With r2SCAN+rVV10, we obtain for HfO2:Si (Pca2₁, Si on 6.25% of cation sites) ((001) film at -3% biaxial strain, one quasi-random Hf30Si2O64 cell) an average Z*_Born(Si) of 4.05 e, an average Z*_Born(Hf) of 5.19 e and an average Z*_Born(O) of -2.56 e.